Compound & Space group & Case & Method & Result \\
\hline
Sc3Al5O12 & Ia-3d & ion: H, by: interstitial, directions: 3 & a learned potential (on structures that it relaxed and DFT didn't) & migration barrier for interstitial H in all three directions, by a learned potential 0.743 eV \\
Mg2HgCdS4 & I-42m & - & r²SCAN+rVV10 & density 4.27 g/cm³; energy above competing phases 44 meV/atom; cohesive energy 3.31 eV/atom \\